Q: What does r2SCAN+rVV10 give for Cu2AlCl6 (space group Ibam)?
A: The total magnetic moment per atom is 0.11 μB per atom.

Task: estimate the r2SCAN+rVV10 result for FrGdCuS3 (space group Cmcm).
Answer: total magnetic moment per atom 1.00 μB per atom

Task: estimate the r²SCAN result for SrAlPuO6 (space group P-31c).
Answer: total magnetic moment per atom 0.11 μB per atom

Task: estimate the r²SCAN result for Ba2ZnNpO6 (space group Fm-3m).
Answer: total magnetic moment per atom 0.00 μB per atom

Q: What does r²SCAN give for tetragonal Au<sub>2</sub>Fe<sub>3</sub> (space group I4/mmm)?
A: The total magnetic moment per atom is 1.78 μB per atom.

Q: What does r²SCAN give for rhombohedral Cr<sub>2</sub>Hf<sub>3</sub>Mn<sub>7</sub> (space group R-3m)?
A: The total magnetic moment per atom is 0.00 μB per atom.

Task: estimate the r2SCAN+U result for CrTiF6 (space group I4/mmm).
Answer: total magnetic moment per atom 0.00 μB per atom

Task: estimate the r2SCAN+rVV10 result for triclinic C<sub>28</sub>H<sub>28</sub>N<sub>2</sub>Ni<sub>2</sub>O<sub>14</sub> (space group P-1).
Answer: total magnetic moment per atom 0.00 μB per atom

Q: What does r²SCAN give for EuY2Si3O10 (space group P-1)?
A: The total magnetic moment per atom is 0.44 μB per atom.

Task: estimate the r²SCAN result for cubic Ni<sub>6</sub>PtSb (space group Fm-3m).
Answer: total magnetic moment per atom 0.45 μB per atom

Q: What does r²SCAN give for Ca2US4 (space group Pbam)?
A: The total magnetic moment per atom is 0.29 μB per atom.

Q: What does r²SCAN give for NiPd4Pt (space group C2/m)?
A: The total magnetic moment per atom is 0.47 μB per atom.